Simulation summary

Q: What does HSE06 on r²SCAN geometries give for an In atom (neighbours O at 2.04, 2.14, 2.17 and 2.51 Å; H at 1.72 Å; nearest metal Zn at 3.09 Å; 1.72 Å from the defect) at an O vacancy holding one H (charge -1; as H on metal; the missing O was bonded to 2 In and 1 Zn; nearest metals In at 1.9 Å, Zn at 2.2 Å, In at 2.2 Å, Ga at 3.3 Å and Ga at 3.6 Å) in amorphous InGaZnO4 (remark: such values missed their lab check, which had only other elements; a learned potential made the glass; it may ionize in a larger cell; metals trap two of the electrons, and in HSE06 such forms are almost never as stable as charge +1; includes a lasting rearrangement of the glass)?
A: The quadrupole coupling constant C_Q of ¹¹⁵In is -360 MHz and the EFG tensor asymmetry is 0.70.

Q: What does HSE06 on r²SCAN geometries give for an In atom (bonded to 6 O; to 5 O without the defect; 3.98 Å from the defect) at an O vacancy holding two H (charge 0; as two H on metals; the missing O was bonded to 4 In; nearest metals In at 2.2 Å, In at 2.2 Å, In at 2.2 Å, In at 2.3 Å and In at 3.7 Å) in amorphous In-Ga-Zn-O (In:Ga:Zn = 4:1:1) (remark: such values missed their lab check, which had only other elements; a learned potential made the glass; includes a lasting rearrangement of the glass)?
A: The quadrupole coupling constant C_Q of ¹¹⁵In is -190 MHz.